Calculated properties

intermetallic YCu in Pm-3m, cubic by GGA-PBEsol (remark: without LO-TO splitting) -> highest zone-center phonon frequency 147 cm⁻¹